crystal, space group, theory, result
orthorhombic In₃Ti₅, Cmmm, PBEsol, ρ 6.718 g/cm3; average nearest-neighbor distance ⟨dNN⟩ 2.885 Å; a-axis lattice constant 8.350 Å; b-axis length 8.411 Å; lattice parameter c 4.109 Å; average of the 12 shortest interatomic distances from the Ti site 2.938 Å
Mg7FeO8, P4/mmm, r2SCAN, ρ 3.936 g/cm3; average nearest-neighbor distance ⟨dNN⟩ 2.090 Å; a-axis lattice constant 4.196 Å; lattice parameter c 8.481 Å; average of the 6 shortest interatomic distances from the Fe site 2.127 Å